Computed values

Compound; Space group; Functional; Result; lab value
Ruddlesden-Popper Ba2SnO4; -; DFT-HSE06; "computed lowest direct bandgap 4.81 eV; density ρ 6.64 g/cm³; energy above the convex hull of competing phases -31 meV/atom"; Ba2SnO4 (I4/mmm): density 6.4 g/cm³ (nanostructure, experimental, nanocrystalline powder, hydrostatic in toluene)
rhombohedral LiGaTi2O6; R3, No. 146; DFT-HSE06; computed lowest direct bandgap 5.08 eV; -
rhombohedral In2SeS2; R-3m, No. 166; DFT-HSE06; computed lowest direct bandgap 1.40 eV; -
monoclinic Ca4FeO5; C2/m, No. 12; r²SCAN+U; computed lowest direct bandgap 2.95 eV; -
Li2CdZnGa6As8; Pmm2; DFT-HSE06; computed lowest direct bandgap 0.90 eV; -
tetragonal ordered Hf0.5Zr0.5O2; P4/nbm, No. 125; DFT-r2SCAN; computed lowest direct bandgap 4.66 eV; -
triclinic Re2PS4I2; P-1, No. 2; DFT-HSE06; computed lowest direct bandgap 1.92 eV; -
monoclinic K3Ga2V3O12; C2/c, No. 15; r²SCAN+U; computed lowest direct bandgap 3.64 eV; -